{"formula": "NTa", "sg": "P-6m2", "case": "Au_Ta, element-rich limits at μi = μi(pure element) or where a vacancy formation energy reaches zero, other compounds neglected", "xc": "PBEsol on r²SCAN geometries", "remark": "not checked against measurements", "heat of solution of bulk gold at the Ta-rich limit [eV]": 5.56, "heat of solution of bulk gold at the N-rich limit [eV]": 2.89}
{"formula": "interstitial Be impurity in carbon-doped silicon oxide (SiCOH) with 2 CH3 per 3 Si", "case": "total cell charge 0, mean over cells of the lowest-energy site", "xc": "r²SCAN", "remark": "not checked against measurements; the glass is a bond-switching model", "dissolution energy relative to bulk Be [eV]": 0.87, "solution energy relative to a free beryllium atom [eV]": -2.92}
{"formula": "additional calcium atom in the amorphous ZrO2 matrix", "case": "in charge state +2, EF = (E_VBM + E_CBM)/2, averaged over the most favourable site per cell", "xc": "r²SCAN", "remark": "not checked against measurements; a learned potential made the glass", "dissolution energy relative to bulk Ca [eV]": -4.79, "solution energy relative to a free calcium atom [eV]": -6.89}
{"formula": "additional iridium atom in the amorphous MgAl2O4 matrix", "case": "in charge state +1, EF = (E_VBM + E_CBM)/2, averaged over the most favourable site per cell", "xc": "PBEsol on r²SCAN geometries", "remark": "not checked against measurements; a learned potential made the glass", "dissolution energy relative to bulk Ir [eV]": 4.03, "solution energy relative to a free iridium atom [eV]": -4.34}
{"formula": "Co", "sg": "P63/mmc", "case": "C_i, ferromagnetic host, most favorable position, carbon adjacent to 6 cobalt atoms, with diamond as the carbon source", "xc": "RPBE", "remark": "this method missed its lab check on heats of solution", "energy of solution ΔE_sol (ZPE not included) [eV]": 0.74}
{"formula": "amorphous BN (sp²-bonded) containing one interstitial Al atom", "case": "in charge state +3, EF = (E_VBM + E_CBM)/2, averaged over the most favourable site per cell", "xc": "r²SCAN+rVV10 on r²SCAN geometries", "remark": "not checked against measurements; the glass is a bond-switching model; the glass settled further in some cells; charge or spin leaves the guest in some cells; an electronic state is unsure", "dissolution energy relative to bulk Al [eV]": 1.44, "solution energy relative to a free aluminum atom [eV]": -2.29}
{"formula": "V", "sg": "Im-3m", "case": "vacancy-trapped boron, 14-fold V-coordinated B, including the cost of creating the vacancy, α-rhombohedral B reference state", "xc": "r²SCAN+rVV10 on rescaled r²SCAN geometries", "remark": "not checked against measurements; run without spin, though r2SCAN would give the crystal moments", "energy of solution ΔE_sol (ZPE not included) [eV]": 0.30}
{"formula": "amorphous-phase GeSe2", "case": "one HCl molecule, most favorable site in one cell, center to nearest glass atom 1.82 Å before insertion, shortest contact after insertion 2.30 Å for H–Se", "xc": "r²SCAN+rVV10", "remark": "not checked against measurements; a learned potential made the glass; counted from a lower form of the glass", "insertion energy (from the gas phase, negative when bound) [eV]": -0.42, "zero-point energy correction to the solution energy [eV]": 0.04}